DFT results

Formula	Space group	System	Functional	Remark	Result	measured
CaGeTe2	#6	-	r²SCAN and r²SCAN+rVV10	-	ω_LO,max 208 cm^-1	-
ZnMgS2	#8	conduction electrons	HSE06+SOC	-	S at carrier concentration 1e+18 cm⁻³ and T = 600 K -399 μV/K; S at carrier concentration 1e+19 cm⁻³ and T = 600 K -209 μV/K; S at carrier concentration 1e+20 cm⁻³ and T = 600 K -69 μV/K	-
LaGeSbO6	#149	at 600 K	r²SCAN	-	lattice component of thermal conductivity (κ_l) 4.6 W/(m K); isotopically pure lattice thermal conductivity 4.6 W/(m K); κ_L at 100 nm grain size 3.7 W/(m K); phonon thermal diffusivity 1.6 mm²/s; heat capacity at constant volume (C_v) 2.87 MJ/(m³ K); anharmonic linewidth/frequency (heat-capacity-weighted, %) 2.6	-
FeMnTaGe	#216	at 600 K	r²SCAN	-	lattice component of thermal conductivity (κ_l) 10 W/(m K); isotopically pure lattice thermal conductivity 11 W/(m K); κ_L at 100 nm grain size 7.5 W/(m K); phonon thermal diffusivity 3.2 mm²/s; heat capacity at constant volume (C_v) 3.19 MJ/(m³ K); anharmonic linewidth/frequency (heat-capacity-weighted, %) 0.79	-
FeMnGe	#164	-	r²SCAN	-	mean CLTE (100 K) 13.0 ppm/K; mean CLTE (200 K) 17.9 ppm/K; mean CLTE (300 K) 19.1 ppm/K; mean CLTE (400 K) 19.6 ppm/K; mean CLTE (500 K) 19.8 ppm/K	-
SrAl2Sb2O7	R32	at 600 K	r²SCAN	-	phonon frequency at 50% of cumulative κ_lat (grain size 100 nm) 58 cm^-1; phonon frequency at 90% of cumulative κ_lat (grain size 100 nm) 229 cm^-1	-
tungsten diselenide	#186	conduction electrons	r²SCAN+SOC	The undoped crystal's own electrons and holes change the coefficient by 10 μV/K or more up to 10¹⁸ per cm³ at 900 K, and the second set's often at heavier doping and lower temperature too. Those values hang on the gap, and on giving electrons and holes the same relaxation time. r2SCAN usually makes a gap too narrow. HSE06 gives these bands a gap of 1.46 eV	S at carrier concentration 1e+18 cm⁻³ and T = 900 K -682 μV/K; S at carrier concentration 1e+19 cm⁻³ and T = 900 K -541 μV/K; S at carrier concentration 1e+20 cm⁻³ and T = 900 K -346 μV/K; S at carrier concentration 1e+21 cm⁻³ and T = 900 K -169 μV/K	-
CrOCl	Pmmn	-	r²SCAN+U+rVV10	-	Cr phonon band center 302 cm^-1; O phonon band center 495 cm^-1; Cl phonon band center 210 cm^-1	-
molybdenum dinitride	#194	at 600 K	r²SCAN	-	lattice component of thermal conductivity (κ_l) 60 W/(m K); isotopically pure lattice thermal conductivity 71 W/(m K); κ_L at 100 nm grain size 31 W/(m K); phonon thermal diffusivity 16 mm²/s; heat capacity at constant volume (C_v) 3.75 MJ/(m³ K); anharmonic linewidth/frequency (heat-capacity-weighted, %) 0.70	-
spinel Cu2GeO4	-	at 600 K	r²SCAN	-	50% thermal conductivity accumulation frequency 81 cm^-1; 90% thermal conductivity accumulation frequency 208 cm^-1	-
Mo2SeS3	#156	-	r²SCAN+rVV10	-	combined compliance S11 + S12 (0 K) 3.72 1/TPa; elastic compliance S13 at 0 K -0.81 1/TPa; elastic compliance S33 at 0 K 21.4 1/TPa	-
InAsTe3	#11	conduction electrons	HSE06+SOC	-	S at carrier concentration 1e+18 cm⁻³ and T = 300 K -94 μV/K; S at carrier concentration 1e+19 cm⁻³ and T = 300 K -126 μV/K; S at carrier concentration 1e+20 cm⁻³ and T = 300 K -56 μV/K	-
orthorhombic perovskite barium metaplumbate	-	-	r²SCAN	-	formation energy relative to the convex hull 0.0 meV atom⁻¹; cohesive energy 4.59 eV atom⁻¹; mass density 8.26 g/cm^3; spin-orbit-corrected formation energy per atom -1.864 eV atom⁻¹	BaPbO3 (perovskite, Pm-3m): density = 8.3 g/cm³
TlBiP2S6	P21	at 300 K	r²SCAN	-	κ_L ∥ a (within one 100 nm grain) 0.35 W/(m K); lattice contribution to the thermal conductivity along b within one grain of size 100 nm 0.36 W/(m K); grain-interior phonon thermal conductivity parallel to c at 100 nm grain size 0.33 W/(m K)	-
CoNiMg14O16	#47	at 300 K	r²SCAN+U	-	lattice component of thermal conductivity (κ_l) 33 W/(m K); isotopically pure lattice thermal conductivity 35 W/(m K); κ_L at 100 nm grain size 14 W/(m K); phonon thermal diffusivity 10 mm²/s; heat capacity at constant volume (C_v) 3.32 MJ/(m³ K); anharmonic linewidth/frequency (heat-capacity-weighted, %) 0.79	-
SnSc3B	#221	-	PBEsol+SOC	-	plasma frequency 1.6 eV; rms Fermi velocity 0.26 ×10⁶ m/s; ħω_ln 27 meV; Allen–Dynes root-mean-square phonon frequency ω_2 39 meV; λ⟨ω²⟩ 240 meV²; phonon energy at 50% of the integrated e-ph coupling strength λ 21 meV	-